CuAlGaO4 in Imma | r2SCAN meta-GGA (remark: doubtful: the cell and its end members may not have kept one structure) | energy of mixing from CuAl2O4 and CuGa2O4 in the Fd-3m structure -12.24 meV/atom